Simulation summary

FeNb$_2$Te$_3$S$_3$ (Cm, no. 8) | rVV10 (remark: doubtful: the cell and its end members may not have kept one structure) | energy relative to the composition-weighted average of FeNb$_2$S$_6$ and FeNb$_2$Te$_6$ in their C2/m forms: -4.533 meV per atom